First-principles data

We ran PW91 on ordered Sn₀.₂₅Si₀.₅Ge₀.₂₅ (space group Fmm2) and found that its heat of formation is 0.18 eV/atom. We ran revPBE+D3 on K2TeCl6 (space group Fm-3m) and found that its heat of formation is -1.52 eV/atom. We ran r2SCAN+D3(BJ) on ordered Mg₀.₅Cd₀.₅Se₀.₇₅Te₀.₂₅ (space group P3m1) (remark: doubtful: it includes the strain energy of another functional's geometry) and found that its heat of formation is -0.98 eV/atom. When MnNaK₅Cl₈ (space group Immm) is calculated with PET-OMat-S (machine-learned potential), the heat of formation is -1.92 eV/atom. When Pb₃Mg₄Ba₂Sb (space group P-4m2) is calculated with GGA-PBEsol, the heat of formation is -0.47 eV/atom. We ran PW91 on Ni₂As (space group P-62m) and found that its heat of formation is -0.23 eV/atom. We ran SevenNet-l3i5 (machine-learned potential) on CrMo₃N₄ (space group P-6m2) and found that its heat of formation is -0.41 eV/atom. When ordered Si₀.₅Sn₀.₅ (space group Cm) is calculated with r²SCAN, the heat of formation is 0.14 eV/atom. When a sheet of Mn2SbPSe6 (space group R3) (1 layer) is calculated with LDA (remark: doubtful: it includes the strain energy of another functional's geometry), the heat of formation is -0.03 eV/atom. When RuScP (space group P-62m) is calculated with WC (remark: doubtful: it includes the strain energy of another functional's geometry), the heat of formation is -1.25 eV/atom. When NbLiS₃ (space group R3c) is calculated with SevenNet-l3i5 (machine-learned potential), the heat of formation is -0.91 eV/atom. When In3Ga9TeSe2S9 (space group P31m) is calculated with MACE-MPA-0+D3(BJ) (machine-learned potential), the heat of formation is -0.62 eV/atom. When In₂CdS₄ (space group Ama2) is calculated with GGA-PBEsol, the heat of formation is -0.59 eV/atom. We ran r²SCAN on ordered Sn₀.₂₅Si₀.₇₅ (space group P3m1) and found that its heat of formation is 0.16 eV/atom. When Au3Y3Se4S2 (space group R3) is calculated with r²SCAN, the heat of formation is -1.21 eV/atom. We ran AM05 on PtHfGe₂ (space group Pmn2₁) (remark: doubtful: it includes the strain energy of another functional's geometry) and found that its heat of formation is -0.51 eV/atom. When an isolated sheet of ordered Mo₀.₇₅W₀.₂₅STe is calculated with PET-MAD-S 1.6 (machine-learned potential), the heat of formation is -0.53 eV/atom. We ran SevenNet-0+D3(BJ) (machine-learned potential) on InI₃O₉ (space group P6₃) and found that its heat of formation is -0.78 eV/atom. When Bi₃Cu₄SbS₈ (space group Pm) is calculated with GGA-PBEsol, the heat of formation is -0.32 eV/atom. When a sheet of BiSb3Se4Te2 (space group Pm) (1 layer) is calculated with r2SCAN+D3(BJ), the heat of formation is -0.18 eV/atom. We ran PET-MAD-S 1.6 (machine-learned potential) on ordered ZnSn₀.₅Si₀.₅N₂ (space group Pc) and found that its heat of formation is -0.55 eV/atom. When ZnTe is calculated with GGA-PBEsol, the heat of formation is -0.39 eV/atom. In experiments on it, the formation enthalpy is -28.1 kcal/mol (298 K). We ran r²SCAN on FeNi (space group P-6m2) (remark: doubtful: it includes the strain energy of another functional's geometry) and found that its heat of formation is 0.03 eV/atom. When NaLiAg6I8 (space group F-43m) is calculated with PBE+D3(BJ) (remark: doubtful: it includes the strain energy of another functional's geometry), the heat of formation is -0.63 eV/atom. When Li₄NH (space group I4₁/a) is calculated with LDA (remark: doubtful: it includes the strain energy of another functional's geometry), the heat of formation is -0.58 eV/atom. We ran r²SCAN on vacancy-ordered double perovskite PtCs₂Cl₆ (space group Fm-3m) and found that its heat of formation is -1.53 eV/atom. We ran SevenNet-l3i5 (machine-learned potential) on ordered Hf₀.₂₅Ti₀.₇₅S₂ (space group Cmmm) and found that its heat of formation is -1.24 eV/atom. When AlRu₂Ta (space group P4/mmm) is calculated with GGA-PBEsol, the heat of formation is -0.65 eV/atom. When ordered Ga₀.₈Al₀.₂As (space group Cm) is calculated with SevenNet-0+D3(BJ) (machine-learned potential), the heat of formation is -0.34 eV/atom. We ran SevenNet-0 (machine-learned potential) on Ti3CrN4 (space group C2/m) and found that its heat of formation is -1.43 eV/atom. We ran rev-vdW-DF2 on Ga₉InAl₂N₁₂ (space group Cm) (remark: doubtful: it includes the strain energy of another functional's geometry) and found that its heat of formation is -0.70 eV/atom. When NbBiAgLiO₆ (space group R3) is calculated with MACE-MPA-0 (machine-learned potential), the heat of formation is -1.63 eV/atom.